Calculated properties

## adsorbate-free Ir(111), surface Ir atom (bonded to H and 9 Ir; level with the adsorbate-free surface's top heavy atom; one of 5 alike) beside reacted H2Se (split into Se (on Ir) and 2 × H (on Ir)), adsorbed at a surface density of 0.98 × 10¹⁴ per cm²
r2SCAN ΔSCF on r2SCAN+rVV10 geometries results
remark: its lab check passed, but had no case like this; other products may be lower
Ir 4f7/2 XPS peak position on a Fermi-referenced binding-energy scale calibrated with one measured line: 60.35 eV
Ir 4f7/2 relative binding energy (substrate line set to zero): -0.45 eV
Ir 4f7/2 BE shift from the substrate line (initial-state part only): -0.45 eV
Ir 4f7/2 XPS shift due to final-state effects, measured from the substrate's own peak: 0.00 eV